rutile titania (space group #136), gallium replacing titanium complexed with an interstitial hydrogen atom, charge -1, spin 1/2, about C1 symmetry, nucleus: Ti with 6 O at 1.86 to 2.05 Å, 2.88 Å from the atom with the most spin
functional: HSE06 hybrid DFT
remark: hardly checked against measurements for such a metal; much of the isotropic part may be the PAW potential's error; the orbital term is left out, and may be large
smallest-magnitude principal value of the ⁴⁷Ti hyperfine tensor: -0.65 MHz
⁴⁷Ti principal hyperfine coupling constant (intermediate in magnitude): 1.46 MHz
⁴⁷Ti principal hyperfine coupling constant (largest in magnitude): 3.04 MHz
core contribution to A$_{iso}$(⁴⁷Ti): 4.21 MHz

bixbyite In2O3 (space group Ia-3), Mg on In's site next to Ti on In's site, charge +1, spin 1/2, on the In site with 6 O at a mean 2.18 Å and the In site with 6 O at a mean 2.19 Å, about C1 symmetry, nucleus: Ti with 6 O at 1.93 to 2.06 Å, part of the defect, 1.93 Å from the atom with the most spin
functional: HSE06 hybrid DFT
remark: transition-metal guests' couplings missed their lab check; a lower, rearranged state exists; much of the isotropic part may be the PAW potential's error; the orbital term is left out, and may be large
smallest-magnitude principal value of the ⁴⁷Ti hyperfine tensor: 5.56 MHz
⁴⁷Ti principal hyperfine coupling constant (intermediate in magnitude): 5.96 MHz
⁴⁷Ti principal hyperfine coupling constant (largest in magnitude): 6.25 MHz
core contribution to A$_{iso}$(⁴⁷Ti): -2.76 MHz

monoclinic zirconium oxide, hafnium replacing zirconium complexed with titanium replacing zirconium, charge -2, spin 1, about C1 symmetry, nucleus: Ti with 7 O at 2.15 to 2.34 Å, part of the defect and with the most spin
functional: HSE06 hybrid DFT
remark: transition-metal guests' couplings missed their lab check; much of the isotropic part may be the PAW potential's error; the orbital term is left out, and may be large
smallest-magnitude principal value of the ⁴⁷Ti hyperfine tensor: 34.0 MHz
⁴⁷Ti principal hyperfine coupling constant (intermediate in magnitude): 40.3 MHz
⁴⁷Ti principal hyperfine coupling constant (largest in magnitude): 45.0 MHz
core contribution to A$_{iso}$(⁴⁷Ti): 49.0 MHz